Calculated properties

Within RPBE, TiO₂ (P4₂/mnm) (rutile-type, (110)[001] shear, all other stress components relaxed) (remark: not checked against measurements; in r2SCAN an instability sets in before the peak) is found to have a shear strain (engineering) at peak stress of 22.9 %.